Computed values

Within r2SCAN+rVV10 with HSE06 band edges, the Sb_Te defect in BaTe2 (barium ditelluride) [I4/mcm, #140] is found to have a zero phonon line (electron capture at charge 0) of 0.91 eV, a relaxation energy (electron capture at charge 0) of 0.29 eV, a mean phonon energy (electron capture at charge 0) of 12 meV, a lower bound on the Huang Rhys factor (electron capture at charge 0) of 24.3, a classical barrier to nonradiative capture (electron capture at charge 0) of 0.32 eV and an emission peak if radiative (electron capture at charge 0) of 0.61 eV.